Simulation summary

ωB97M-V with measured sublimation enthalpies and rev-vdW-DF2's formation energy of the solid run on the reaction 3 Ir(EtCp)(cod)(g) + 5 SiH2I2(g) → Ir3Si5(s) + 3 cyclo[C(CHCH3)CHCHCHCH](g) + 3 CHCCCH(g) + 6 C2H2(g) + 31/2 H2(g) + 10 I(g), cod: 1,5-cyclooctadiene (remark: this method missed its lab check) finished: ΔrH(298 K) = 42.08 eV
CCSD(T) with measured sublimation enthalpies and rev-vdW-DF2's formation energy of the solid run on the reaction TaF5(g) + 13/2 SiH2I2(g) → TaSi2(s) + 5/4 SiF4(g) + 13/4 SiI4(g) + 13/2 H2(g) finished: ΔrH(298 K) = -3.60 eV
CCSD(T) with measured sublimation enthalpies run on reaction MoF₅(g) + 5/2 H₂O(g) → Mo(s) + 5/4 O₂(g) + 5 HF(g) finished: ΔrH(298 K) = 5.26 eV
ωB97M(2) with measured sublimation enthalpies run on reaction Ir(CH2CHCHCH2)Cp(g) + 2 HCHO(g) → Ir(s) + 9/2 C2H2(g) + 2 CO(g) + 3 H2(g) (remark: the same calculation in ωB97M-V missed its lab check) finished: ΔrH(298 K) = 8.91 eV